| crystal | system | method | position of the strongest infrared absorption line in the range 50 to 230 cm⁻¹ [cm⁻¹] | integrated intensity of the strongest infrared band in the 50–230 cm⁻¹ region [km/mol per formula unit] | volume-normalized sum of IR mode intensities from 50 to 230 cm⁻¹ [km/mol per Å³] | relative contribution of the most intense infrared peak in the range 50–230 cm⁻¹ to the total intensity of the whole spectrum [%] | ω_max(Γ) without LO-TO splitting [cm⁻¹] |
|---|---|---|---|---|---|---|---|
| alpha-cristobalite GaPO4 | window: 50 230 | r2SCAN | 187 | 41 | 0.73 | 1 | 1181 |